Simulation summary

- F4 H1 Na5 (space group No. 12): DFT (r2SCAN) mean atomic volume 12 Å³/atom
- Ag1 Ga2 Se4 (space group No. 111), Li(Ag) defect, 1 out of 4: DFT (r2SCAN) unit-cell parameter a 5.300 Å, lattice parameter c 6.314 Å, doped-site bond distance d_avg, averaged over the 4 nearest neighbours 2.547 Å, change in average atomic volume -0.550 %
- Ga1 Pt12 Ti2 Zn1 (space group No. 139): SevenNet-l3i5 (machine-learned potential) formation energy per atom -0.7 eV/atom
- Co1 Ni3 Pd1 (space group No. 8), (010) surface plane, 7.6-Å-thick slab: DFT (PBEsol) DOS near EF (about ±0.2 eV) 1.385 states/eV per atom, spin polarization near the Fermi level -80.94 %, largest atomic spin magnetic moment 2.032 μ_B
- Ge1 O4 V1 (space group No. 109), (110) surface plane, 8.9-Å-thick slab: DFT (r2SCAN) specific surface energy 1.1 J/m2
- V4Rh (space group C2/m): DFT (PBEsol) formation energy per atom -0.2 eV/atom
- Ba4 Ca1 O12 Sn3 (space group No. 229), Ca(Sn)⁰ defect, 40-atom supercell, referenced to the pure elements: optB88-vdW (remark: doubtful: it includes the strain energy of another functional's geometry) E_f 1.3 eV
- N2 Sb1 U2 (space group No. 139), V(Sb)⁰ defect, 25 atoms/cell: DFT (PBEsol) DOS near EF (about ±0.4 eV) 1.710 states/eV per atom, spin polarization near the Fermi level 84.67 %, net magnetic moment of the simulation cell (spin only) 17.96 μ_B, largest atomic spin magnetic moment 1.325 μ_B
- Cu2 Ga1 Ti1 (space group No. 225), Pt(Cu) defect, 1 out of 16: mBEEF (remark: doubtful: it includes the strain energy of another functional's geometry) substitutional energy -1.5 eV
- Pd3Ni3Ge2Si (space group P-62m), (10-10) surface, 21.5 Å film: DFT (r2SCAN) calculated Eg 0.0 eV
- MgZn3S4 (space group P3m1), neutral S vacancy (site 8 of 8), 48-atom cell, from the pure elements: hybrid DFT (HSE06) (remark: doubtful: it includes the strain energy of another functional's geometry) E_f 3.9 eV
- InPd4Bi2Sb (space group Imm2): N12 DOS near EF (about ±0.4 eV) 0.467 states/eV per atom
- Mg1 Pt6 Sn1 (space group No. 123), V(Pt)⁰ defect (next to 4 Mg and 8 Pt), 32 atoms/cell: mBEEF DOS near EF (about ±0.4 eV) 0.610 states/eV per atom
- As2 Au1 La1 Zn1 (space group No. 156): BEEF-vdW DOS near EF (about ±0.4 eV) 0.114 states/eV per atom
- NpTe (space group Pm-3m): HSEsol net magnetic moment μ 2.4 μB per atom
- As1 Te2 (space group No. 164), (112̄0) surface plane, 14.5-Å-thick slab: HLE17 work function Φ 6.0 eV
- CaLaY2Ru (space group P4/mmm): DFT (PBEsol) DOS near EF (about ±0.4 eV) 1.077 states/eV per atom
- Br3 Rb2 Tl1 (space group No. 71): MACE-MPA-0 (machine-learned potential) K0 13 GPa
- Al4 C6 Ti3 (space group No. 166), Al(Ti)⁰ defect (site 1 of 2), 52 atoms/cell: DFT (PBEsol) DOS near EF (about ±0.4 eV) 0.191 states/eV per atom
- Fe3 Ga1 (space group No. 223): DFT (PBEsol) DOS near EF (about ±0.4 eV) 0.735 states/eV per atom, spin polarization near the Fermi level -5.16 %, largest atomic spin magnetic moment 2.223 μ_B [observed: Fe3 Ga1 (Fm-3m): ordered moment = 2.18 μB (for Fe, 298 K, site D)]
- As2 N1 Ni2 Sr2 (space group No. 12), Ge(As) defect, 1 out of 8: mBEEF (remark: doubtful: it includes the strain energy of another functional's geometry) substitutional energy 0.6 eV
- Si6CSn3Ge2 (space group C2): DFT (r2SCAN) mass density 4.358 g/cm3, ⟨dNN⟩ 2.268 Å, unit-cell parameter a 12.51 Å, cell parameter along the b axis 5.549 Å, lattice parameter c 7.918 Å, β angle of the conventional unit cell 109.0 degrees
- Ge2 Rh5 Si1 (space group No. 55), (100) surface plane, 5.4-Å-thick slab: DFT (r2SCAN) DOS near EF (about ±0.2 eV) 0.843 states/eV per atom
- Ge2 Mn2 Y1 (space group No. 139), V(Y)⁰ defect, 25-atom supercell, referenced to the pure elements: hybrid DFT (HSE06) (remark: doubtful: it includes the strain energy of another functional's geometry) E_f 4.0 eV
- SrNi11AuB6 (space group Cm): hybrid DFT (HSE06) DOS near EF (about ±0.4 eV) 0.331 states/eV per atom
- Ag2 Ge1 S3 (space group No. 36), Se(S) defect (next to 1 Ge), 1 out of 24: AM05 (remark: doubtful: it includes the strain energy of another functional's geometry) substitutional energy 0.1 eV
- Fe4 Mn3 (space group No. 12), (110) surface plane, 7.6-Å-thick slab: PBEsol+DMFT max. long-lived d moment (PM state) 2.566 μ_B, max. d-shell μ_inst 3.056 μ_B
- B4 Ni1 Zr1 (space group No. 65), Co(Ni) defect, 1 out of 4: SevenNet-0 (machine-learned potential) substitutional energy -0.5 eV
- ZIS, Hg(In) defect (4-fold site) in a sheet, 1 out of 8: DFT (PBEsol) (remark: doubtful) work function Φ 5.7 eV
- H5 Mg1 Rb3 (space group No. 140), Sb(Mg) defect, 1 out of 4: WC (remark: doubtful: it includes the strain energy of another functional's geometry) substitutional energy 2.5 eV
- Ca2 Ge4 Ni1 Pt3 (space group No. 115), Ni(Pt)⁰ defect (5-fold site), 30 atoms/cell: DFT (PBEsol) DOS near EF (about ±0.4 eV) 0.507 states/eV per atom
- rhombohedral perovskite LaNiO₃, vanadium at the Ni position, 1 out of 8: DFT (r2SCAN) spin polarization near the Fermi level 90.85 %, net magnetic moment of the simulation cell (spin only) 9 μ_B, largest atomic spin magnetic moment 1.390 μ_B